We ran HSE06 on Mo3AlSi2ON8H3 (space group Cm) and found that its calculated band gap is 2.05 eV.